First-principles data

Compound, Space group, Case, Theory, Result
(001) TiGe₂O₆ surface, C2, 5.9 Å thick film, DFT-PBE, γ_surf 1.43 J m⁻²
Sb₂AsS₂, C2/m, -, PET-OMAD-S (machine-learned potential), formation enthalpy -0.19 eV/atom
(100) InGa₂As₃ surface, I4̄m2, 4.2 Å thick film, RPBE, CBM depth below vacuum 3.53 eV
Sc₃InAlN₅, R3m, "Co substituting for Al (Co_Al), substituted fraction x = 1/4", DFT (LDA), "lattice constant a 3.123 angstrom; cell length c 37.49 angstrom; doped-site bond distance d_avg, averaged over the 6 nearest neighbours 2.097 angstrom; volume change per atom -0.901 %"